DFT results

Within HISS, a complex of a calcium-on-gallium substitution and a vacancy on the gallium sublattice (CaGa–VGa) in wurtzite GaN (P6<sub>3</sub>mc) (spin magnetic moments of 1 and 2 μB in charge states -1 and -2, respectively, metastable in charge state -2) (remark: one charge is never the lowest (negative U); the pair isn't bound at some charges; such values missed their lab check) is found to have a Franck–Condon shift d<sub>FC</sub> in charge state -1, from the geometry of charge state -2 of 1.08 eV, a HR factor, q = -1, starting at the q = -2 geometry of 36, an effective mode energy in charge state -1, one-dimensional -1/-2 configuration coordinate of 27 meV, a Franck–Condon shift d<sub>FC</sub> in charge state -2, from the geometry of charge state -1 of 1.13 eV, a HR factor, q = -2, starting at the q = -1 geometry of 35 and an effective mode energy in charge state -2, one-dimensional -1/-2 configuration coordinate of 29 meV.
Within DD-PBE0 on HSE06 geometries, interstitial platinum (Pt<sub>i</sub>) in 4H-SiC (4H polytype, charge +1, spin 1/2, about C1 symmetry, nucleus: C with 4 Si at 1.84 to 2.04 Å and 1 Pt at 2.18 Å, 3.38 Å from the atom with the most spin) is found to have an isotropic HFCC for ¹³C of 1.70 MHz, an anisotropic ¹³C HFC A<sub>aniso</sub> (A∥ = A<sub>iso</sub> + 2A_aniso) of 5.53 MHz and an integrated spin magnetization in the atom's Voronoi volume of 0.051 electrons.
the reaction Al(C2H5)* + H* → Al* + C2H6* on Al-terminated D023-ZrAl3(110) was studied in harmonic transition-state theory on rev-vdW-DF2 (remark: this method missed its lab check on barriers), where its log10 of the forward rate coefficient in s⁻¹ per surface site at 200 °C, for unit coverages of the reactants equals -5.6, its log10 of the forward rate coefficient in s⁻¹ per surface site at 300 °C, for unit coverages of the reactants equals -2.3, its log10 of the forward rate coefficient in s⁻¹ per surface site at 400 °C, for unit coverages of the reactants equals 0.0 and its log10 k<sub>b</sub> (s⁻¹ per site, unit coverages) at 300 °C equals -3.5.
Within LAK on r2SCAN geometries, a Ga atom (with a share of the trapped electrons; neighbours O at 1.84, 1.88 and 1.89 Å; nearest metal In at 2.63 Å; 4.05 Å from the defect) at interstitial H (charge -1; as a hydroxyl; nearest metals Zn at 2.3 Å, Zn at 2.4 Å, Ga at 2.5 Å, Ga at 2.6 Å and Zn at 2.7 Å) in amorphous indium gallium zinc oxide with an atomic ratio of In:Ga:Zn = 2:3:1 (remark: such values missed their lab check; a learned potential made the glass; metals trap two of the electrons, and in HSE06 such forms are almost never as stable as charge +1) is found to have a C_Q (e²qQ/h) of ⁷¹Ga of -15.8 MHz and an electric-field-gradient (EFG) asymmetry η of 0.12.
Within r2SCAN+rVV10 on rev-vdW-DF2 geometries, an ordered monolayer of C6H6O (R-OH → RO* + ½ H2, R = phenyl) on Pt(111) (clean surface) (remark: not checked against measurements; a small difference, which magnifies errors) is found to have a grafting energy per additional molecule between grafting densities of 3.75 and 4.28 nm⁻² (negative = favourable) of 1.6 eV and a grafting energy per additional molecule between grafting densities of 4.28 and 5.00 nm⁻² (negative = favourable) of 0.3 eV.
Within DFT (r2SCAN), a complex of a scandium-on-hafnium substitution and a scandium-on-hafnium substitution (ScHf–ScHf) in baddeleyite-type HfO<sub>2</sub> (charge state 0) (remark: such values missed their lab check) is found to have an initial-state O 1s core-level binding energy shift relative to the pristine crystal for an atom 5.7 Å from the defect center of 0.21 eV.
The band of the antisymmetric N-H stretch of NH2 bonded to Si (the higher in wavenumber of 2 such; one mode per cell) at the reacting site before the step N-H* + Hf(NMe2)4 → N-Hf(NMe2)3* + HNMe2 on amorphous Si<sub>3</sub>N<sub>4</sub> surface terminated with 4.3 NH<sub>2</sub> and 4.3 NH groups per nm² (in-plane cell area of 1.2 nm²) was studied in DFT (PBEsol) (remark: not checked against measurements; one small patch, and a learned potential made the glass), where its IR intensity per cell from the dynamic dipole normal to the surface equals 3.3 km/mol.
Within ωB97M-V/SMD//B3LYP-D4 with no outer waters, aqueous [Ga(C3H4N2)3(H2O)3]³⁺ (octahedral, singlet, ligand bound by 3 ring N, protonated at ring N ×3; ligand, in any protonation state: imidazole) is found to have a ligand ring N–Ga Wiberg bond order of 0.49 and a Ga–O(water) Wiberg bond order of 0.35.